Calculated properties

- Si dangling bond (backed by two O and one Si) with added H near the interface of SiO2 on Si(001) (model 2), 0.9 angstroms inside the SiO$_{2}$ (amorphous) from interface 1: HISS (remark: one site in one model; shallow levels aren't counted; a lower structure may be missing) q for all E$_{F}$ within the Si band gap 0.00 e